Simulation summary

Task: estimate the DFT-r2SCAN result for a carbon-on-oxygen substitution next to a gallium-on-silicon substitution in quartz (silica) [P3_221] (ground-state configuration in each charge state) (remark: the supercell may bias an open shell's anisotropy; not checked against measurements).
Answer: lowest principal value of the force dipole tensor at defect charge q = -1, Fermi level at the top of the valence band (positive when it dilates the crystal) 1.4 eV, middle principal elastic dipole moment at charge -1, Fermi level at VBM (sign convention: positive expands the crystal) 3.8 eV and maximum eigenvalue of the elastic dipole tensor P_ij for q = -1 and E_F = E_VBM (positive = expansive) 9.3 eV